- 2×1-reconstructed Si(001) surface with its top layer of Ge, otherwise clean, reaction Ga(C2H5)2* → GaC2H5* + H* + C2H4(g) (β-hydride elimination; the group's β H atom goes to a surface Ge atom that is three or more bonds from its site) at the two atoms of one dimer (Ge-Ga(C2H5)2 and Ge-H), 2.36 nm² cell: transition-state theory on r²SCAN+rVV10 (remark: not checked against measurements; the surface rearranged as it relaxed) decimal log of the per-second rate constant for surmounting the reaction barrier at 400 °C 7.5, decimal log of the per-second rate constant for surmounting the reaction barrier at 600 °C 8.6, decimal log of the per-second rate constant for surmounting the reaction barrier at 800 °C 9.4, decimal log of the per-second rate constant for surmounting the reaction barrier at 1000 °C 9.9
- an In dangling bond (backed by two P and one O) near the interface of HfO2 on In-terminated InP(001), 0.9 Å into the InP from interface 2, the lower cation-terminated (001) face of InP against HfO2, total charge 0, reaction: In-H → bare In + H in a nearby bond: HISS (remark: one path at one site in one model; the bonds that change differ from those named; not checked against measurements) forward activation energy 2.08 eV
- ZnSe (zinc monoselenide), (Li_Zn + V_Se) complex, charge +1, C3v symmetry, atom: the defect's Li, with 3 Se as neighbours: r²SCAN (remark: the structure may be metastable in r2SCAN) ω_E (stiffest axis, all other atoms clamped) 423 cm-1, middle principal Einstein frequency of the atom with the rest of the lattice held fixed 422 cm-1, lowest vibrational wavenumber from the single-atom partial Hessian (all other atoms frozen) 192 cm-1
- pre-reaction complex of the gas-phase protolysis RuCl2(CO)3 + CH3OH → Ru(CH3O)Cl(CO)3 + HCl, singlet: ωB97X-D3(BJ) ΔS with respect to the free reactants at 298 K and 1 bar -168.9 J/(mol K), total Hirshfeld charge of the reactant 1 fragment -0.16 e
- adsorbed H atom on the mixed Al–Sc termination of Al3Sc(111) in the presence of preadsorbed I (6.0 atoms nm⁻²), 1.16 nm² cell: optB88-vdW//rev-vdW-DF2 (remark: the same calculation in rev-vdW-DF2 missed its lab check on clean surfaces) formation energy relative to H2(g) -0.30 eV, change in adsorbate binding energy from the clean surface (positive = weakened, negative = strengthened) 0.13 eV
- elementary step IrO(cod)(ads) → Ir(cod)(ads) + O(ads) on Ir(100), cod: 1,5-cyclooctadiene: RPBE//rev-vdW-DF2 (remark: this method puts whole depositions too far uphill) surface reaction energy ΔE, each adsorbate in its own cell -0.56 eV
- clean Cu(111) surface, O atom (bonded to H and C; donating an H bond to O) of intact adsorbed 2,2,6,6-tetramethyl-3,5-heptanedione (enol), coverage 0.67 per nm²: PBEsol ΔSCF on r²SCAN+rVV10 geometries (remark: its lab check passed, but had no case like this) O 1s binding energy (referenced to the Fermi level, calibrated to one measured line) 532.82 eV
- bixbyite lanthanum sesquioxide, In_La center, on the 8a site with 6 O neighbours at a mean 2.45 Å: HSE d_min(In–O), q = +2 2.12 Å, indium displacement from the lattice site in the +2 charge state 0.39 Å, d_min(In–O), q = 0 2.29 Å, indium displacement from the lattice site in the 0 charge state 0.00 Å, d_min(In–O), q = -2 2.74 Å, indium displacement from the lattice site in the -2 charge state 0.03 Å
- cubic TaC (tantalum(IV) carbide) (Fm-3m, No. 225), one He atom captured by the Ta monovacancy, He next to 6 C: r²SCAN ħω_min of the three He normal modes (frozen host) 70 meV, ħω_2 of He in the frozen host (ω_1 ≤ ω_2 ≤ ω_3) 70 meV, vibrational quantum hν of He in a rigid host (stiffest of three modes) 70 meV
- the gas-phase protolysis AlH(CH3)2 + CH3SH → AlH(CH3S)(CH3) + CH4: ωB97X-D3(BJ) reaction entropy change ΔS at 298 K and a pressure of 1 bar -31.7 J/(mol K), ZPE correction to ΔH_rxn 8.3 kJ/mol
- an extra Ge atom in amorphous Si4O5N2, charge +1, Fermi level at mid-gap, mean over cells' lowest sites: PBEsol on r²SCAN geometries (remark: not checked against measurements; a learned potential made the glass; charge or spin leaves the guest in some cells) E_sol (ref. bulk Ge) 2.03 eV, solution energy (atomic Ge reference) -2.12 eV
- amorphous Ga-Zn oxide (Ga:Zn = 1:1), O atom (neighbours Ga at 1.88 Å (which has 4 O), Ga at 1.92 Å (4 O), Ga at 1.98 Å (4 O); 1.92 Å from the defect) at an O vacancy (charge +2; the missing O was bonded to 2 Ga and 2 Zn; nearest metals Ga at 1.8 Å, Ga at 2.4 Å, Zn at 2.5 Å, Zn at 2.8 Å and Zn at 2.8 Å), 1 eV broadening, energy scale calibrated to ZnO's measured peak: r²SCAN with a full core hole (remark: not checked against measurements; a learned potential made the glass; includes a lasting rearrangement of the glass) peak absorption cross section at the oxygen K edge (1st peak out of 3) 1.21 Mb, peak absorption cross section at the oxygen K edge (2nd peak out of 3) 1.11 Mb, σ_abs at the 3rd of 3 O K-edge peaks 0.66 Mb
- Si (elemental silicon), Cu_i center, charge 0, spin 1/2, about Td symmetry, nucleus: Si with 4 Si at 2.36 to 2.39 Å and 1 Cu at 2.71 Å, 2.71 Å from the atom with the most spin, mean of 6 alike: HSE (remark: probably depends on the cell's size) site spin magnetisation (Voronoi-cell integration) 0.010 electrons, integrated s spin density inside the atomic PAW sphere 0.002 electrons, atomic p spin population ρ_p (PAW sphere) -0.001 electrons, integrated d spin density inside the atomic PAW sphere 0.002 electrons
- unpassivated InP(110) surface, etch step *In + *PH2 + HBr(g) → *In-Br + PH3(g) (HBr turning PH2 into PH3; once the site has reacted with 2 HBr), 1.47 nm² cell: transition-state theory on r²SCAN+rVV10 (remark: not checked against measurements; a lower path may exist; the reference surface relaxed to a lower form) log10(rate/s⁻¹) per free site, from the gas at 1 Torr and 250 °C 4.6, log10(rate/s⁻¹) per free site, from the gas at 1 Torr and 600 °C 4.1, lg(k/s⁻¹) at 25 °C, reactant already adsorbed 10.2, lg(k/s⁻¹) at 250 °C, reactant already adsorbed 11.2, lg(k/s⁻¹) at 600 °C, reactant already adsorbed 11.8
- wurtzite ZnO (P63mc), S on O's site next to S on O's site, charge +1, spin 1/2, about Cs symmetry: r²SCAN on HSE06 geometries (remark: this charge is never the stable one) total spin-up minus spin-down population of the O atoms 0.30 electrons, total spin-up minus spin-down population of the S atoms 0.55 electrons, total spin-up minus spin-down population of the Zn atoms 0.15 electrons
- cubic Ni3Si (trinickel silicide) (Pm-3m, No. 221), Li interstitial migration: optB86b-vdW on r²SCAN geometries (remark: not checked against measurements) migration barrier within the (001) plane 0.26 eV, migration energy for three-dimensional diffusion 0.58 eV, transition-state solution energy of Li, highest saddle, vs. elemental bulk Li 3.57 eV
- pristine monoclinic HfO2(-111), surface Hf atom (bonded to 6 O, and to C of the adsorbate; 0.9 Å below the adsorbate-free surface's top heavy atom) beside intact adsorbed AlMe2(OiPr), coverage 0.76 per nm²: r²SCAN+rVV10 smallest bonded Hf–O distance 2.04 Å, largest bonded Hf–O distance 2.26 Å, substrate–adsorbate bond distance d(Hf–C) 2.83 Å
- orthorhombic ZrSi2 (zirconium disilicide) (Cmcm, No. 63), Mn_Si center, the lowest of the inequivalent sites, rich limits set by the pure elements or spontaneous vacancies, ignoring other compounds: optB86b-vdW on r²SCAN geometries (remark: not checked against measurements) dissolution energy of Mn from bulk Mn (Zr-rich) 0.10 eV, dissolution energy of Mn from bulk Mn (Si-rich) 1.11 eV
- the reaction RuH2(PF3)4* → RuH(PF3)4* + H* on Al/Ru-terminated RuAl(110): rev-vdW-DF2 (remark: this method puts whole depositions too far uphill; a pose with a barely broken bond is lower) surface reaction energy ΔE, each adsorbate in its own cell -2.06 eV
- 4H-carborundum, (B_C + Cl_C) complex, 4H polytype, charge 0, on the C site with 4 Si at 1.88 to 1.90 Å and the C site with 4 Si at 1.89 Å, atom: B with 4 Si at 1.85 to 1.93 Å, part of the defect: HSE06 ΔSCF on r²SCAN geometries (remark: such values missed their lab check, which had only other elements) B 1s core-level binding energy shift relative to substitutional B on the Si site in charge state -1 -3.17 eV
- GaAs (gallium monoarsenide), (Ga_As + Zn_Ga) complex, in its lowest form at each charge: DD-r²SCAN trap level E_t − E_v (0/-1) 0.33 eV, pressure coefficient of the (0/-1) charge transition level with respect to the valence band edge -3 meV/GPa, pressure derivative of the (0/-1) level depth below the conduction-band minimum 116 meV/GPa
- MgO (magnesium monoxide), (N_O + H_i) complex, charge +1, spin 1/2, about Cs symmetry, nucleus: Mg with 1 H at 1.94 Å, 5 O at 1.96 to 2.14 Å and 1 N at 2.29 Å, 2.29 Å from the atom with the most spin, mean of 2 alike: r²SCAN on HSE06 geometries ²⁵Mg NQCC 2.37 MHz, site spin magnetisation (Voronoi-cell integration) 0.004 electrons
- gas-phase protolysis RuCp2 + HBr → RuCpBr + CpH: PBE0-D3(BJ)//ωB97X-D3(BJ) (remark: the same calculation in ωB97M-V missed its lab check on activation energies; the saddle lies below the separated products) ΔH‡ (298 K, singlet path, vs. separated reactants) 121.2 kJ/mol
- initially unpassivated ruthenium (10-10) surface with hydrogen adsorbed to an areal density of 2.2 atoms/nm², reaction 1/2 H2(g) → H(surface), 0.92 nm² cell: RPBE//r²SCAN+rVV10 (remark: r2SCAN+rVV10 missed its lab check; its electronic state is in doubt; r2SCAN+rVV10's magnetism here may be an artefact) average reaction energy from zero to this coverage -0.42 eV, average reaction energy from 1.1 per nm² to this coverage -0.43 eV
- GaF3(01-12), fivefold site, top Ga atom (originally bonded to 5 F) carrying 1 acnac (the surface has 1 F fewer; acnac = 4-iminopent-2-en-2-olate), 2.01 nm² cell: r²SCAN+rVV10 atoms-in-molecules (AIM) Bader charge of Ga 2.21 e, Σq_Bader over the ligands -0.45 e, distance the Ga atom is displaced outwards 0.18 Å, shortest surface bond of the Ga atom 1.89 Å, remaining surface coordination of the Ga atom, ligands excluded 5
- Hf0.5Zr0.5O2 with the monoclinic P21/c crystal structure, clamped to the polar phase's (101) plane at -2% biaxial strain, in its own lowest orientation, one quasi-random Hf16Zr16O64 cell: GGA-PBEsol (remark: not checked against measurements; the monoclinic phase is strongly distorted) energy above the polar Pca2_1 film 21.5 meV per formula unit
- Zr-site Ag in amorphous Ru50Zr50, mean over sites: r²SCAN (remark: this method missed its lab check; a learned potential made the glass; some hops end in hardly any well; only 1 site gave a value; sites were chosen for an easy hop of the host's atom) E_a(vacancy hop) − E_a(Zr self-hop), from barrier difference minus vacancy binding -0.01 eV
- interstitial C near the interface of nitrided SiO2 on 4H-SiC(11-20), 0.1 Å into the amorphous SiO2 from interface 2, bonded to 1 H + 1 N + 1 Si at charge +2, bonded to 1 O + 2 Si at charge -2: HSE (remark: one site in one model; one charge is only metastable; includes a wider rearrangement of the stack; its rebonding leaves an atom further out short of a bond; the defect moves or rebonds away from this site; not converged with the cell's size; this method missed its lab check) position of the 0/-2 charge transition level relative to the valence-band maximum of 4H-SiC 3.59 eV, 0/-2 transition level below the CBM of 4H-SiC -0.45 eV, thermodynamic charge-state transition energy (0/-2) measured from the valence band top of amorphous SiO2 6.18 eV, (0/-2) charge transition level below the CBM of amorphous SiO2 1.29 eV
- Sn_Ti-doped TiO2 anatase (I41/amd) at 1.56% Ti-site occupancy (4.6×10^20 cm^-3), periodic array of neutral dopants, at the undoped r2SCAN lattice, no spin-orbit coupling: TASK on r²SCAN geometries (remark: not checked against measurements) conduction band velocity normalized to the undoped band's at the level one electron per dopant would reach (corrected for the dopant array's band folding) 0.99, Bloch character of the unfolded conduction band at the filling level for one electron per dopant atom 97 %, relative Sn weight in conduction-band states at the one-electron-per-dopant filling level 0.0 %, CB weight on replaced host atom (undoped, at E_F for n = N_dopant) 1.5 %
- hydroxylated α-Al2O3(1-102) surface with 4.1 terminal and 4.1 bridging OH groups per nm², band of the bend of OH bonded to Al (the higher in wavenumber of 2 such; one mode per cell) at the reacting site after the step O-H* + HfCl4 → O-HfCl3* + HCl, 1.2 nm² cell: rev-vdW-DF2 (remark: not checked against measurements; the product may have lower forms; less sure, as it couples to atoms that were held) absolute IR intensity A per cell (E-field perpendicular to the surface) 5.8 km/mol
- amorphous In-Ga mixed oxide with a molar In-to-Ga ratio of 1:5, Ga atom (bonded to 4 O; 2.61 Å from the defect) at an O vacancy holding one H (charge -1; as H on metal; the missing O was bonded to 1 In and 2 Ga; nearest metals Ga at 1.7 Å, In at 1.8 Å, Ga at 2.2 Å, Ga at 3.2 Å and Ga at 3.3 Å): r²SCAN (remark: not checked against measurements; a learned potential made the glass; metals trap two of the electrons, and in HSE06 such forms are almost never as stable as charge +1; without the cell's charged background, about 0.2 eV higher per unit of positive charge; with the core hole its sign may differ) initial-state contribution to the Ga 1s binding energy shift from the average over Ga atoms in the defect-free film -0.20 eV, initial-state ΔBE(Ga 1s) vs. the same atom without the defect 0.02 eV
- heavily oxygen-doped BAs (F-43m, 2.3×10²¹ dopant atoms/cm³ on 6.25% of the arsenic sites), periodic array of neutral dopants, at the undoped r2SCAN lattice, site symmetry mm2, no spin-orbit coupling: HSE06 on r²SCAN geometries (remark: not checked against measurements; the valence band edge is ill-defined) shift on doping of the fourth-lowest level into which the valence band edge splits (majority spin) 0.276 eV, spectral weight of the fourth-lowest level into which the valence band edge splits (majority spin) 21 %, shift on doping of the fifth-lowest level into which the valence band edge splits (majority spin) 1.472 eV, spectral weight of the fifth-lowest level into which the valence band edge splits (majority spin) 12 %